Simulation summary

We ran r2SCAN meta-GGA on Ru₃PtGa₄ in Pmmm and found that its elastic stiffness constant C11 is 327 GPa, its elastic stiffness constant C12 is 167 GPa, its elastic stiffness constant C13 is 152 GPa, its elastic stiffness constant C22 is 349 GPa, its elastic stiffness constant C23 is 162 GPa and its elastic stiffness constant C33 is 338 GPa.

When ditungsten carbide in Pnnm is calculated with r2SCAN meta-GGA, the volume-specific absorption cross-section σ_abs/V of a small sphere in H₂O (400–700 nm) is 14 μm²/μm³ and the volume-specific absorption cross-section σ_abs/V of a small sphere in H₂O (700–1350 nm) is 4.0 μm²/μm³.

When Ni3Zn2Ga in P-3m1 is calculated with r2SCAN meta-GGA, the EFG Vzz (Zn) is -0.17 ×10²¹ V/m², the EFG asymmetry parameter η at the Zn site is 0.00, the magnitude of CQ(Zn) is 0.516 MHz, the maximum zinc nuclear quadrupole resonance (NQR) frequency is 0.155 MHz, the EFG Vzz (Ga) is 0.75 ×10²¹ V/m² and the EFG asymmetry parameter η at the Ga site is 0.00.

When LaFe₂SiC in Cmcm is calculated with r2SCAN meta-GGA, the EF-referenced center of mass of the occupied Si 3p partial DOS is -3.24 eV, the C 2p orbital occupancy per atom is 3.3 and the EF-referenced center of mass of the occupied C 2p partial DOS is -2.92 eV.